{"formula": "otherwise H-covered Si(001)-2×1", "case": "reaction Ge2H6(g) → Ge2H5* + H* (dissociative adsorption) at the two atoms of one dimer (bare Si and bare Si), 2.36 nm² cell", "xc": "transition-state theory on rev-vdW-DF2//r2SCAN+rVV10", "remark": "r2SCAN+rVV10 missed its lab check on barriers", "log₁₀ of the first-order rate constant for reaction from the adsorbed state, in s⁻¹, at 800 °C": 11.2, "log₁₀ of the first-order rate constant for reaction from the adsorbed state, in s⁻¹, at 1000 °C": 11.4}
{"formula": "H-covered Si(001)-2×1", "case": "reaction GeCl2(g) + H* → GeHCl2* (insertion in a surface bond) at a surface Ge atom next to Si, 2.36 nm² cell", "xc": "transition-state theory on HSE06-D3(BJ)//r2SCAN+rVV10 with a CCSD(T) cluster correction", "remark": "not checked against measurements", "log10 of the first-order rate constant in s⁻¹ for barrier crossing from the adsorbed state at 800 °C": 6.6, "log10 of the first-order rate constant in s⁻¹ for barrier crossing from the adsorbed state at 1000 °C": 7.5}
{"formula": "α-cristobalite SiO2(101) with 4.9 single silanols per nm²", "case": "reaction O-SiH3* + NH2 → O-SiH2* + NH3 (hydrogen abstraction by a radical; following O-H* + SiH3(NiPr2) → O-SiH3* + HNiPr2; the grafted Si is bonded to one O of the surface), 1.63 nm² cell", "xc": "transition-state theory on HSE06-D3(BJ)//r2SCAN+rVV10", "remark": "not checked against measurements; depends by tenths of an eV on whether the radical is hydrogen-bonded; depends on whether the radical takes a hydrogen bond", "log10 of the first-order rate constant in s⁻¹ for barrier crossing from the adsorbed state at 300 °C": 9.5, "log10 of the first-order rate constant in s⁻¹ for barrier crossing from the adsorbed state at 400 °C": 9.7}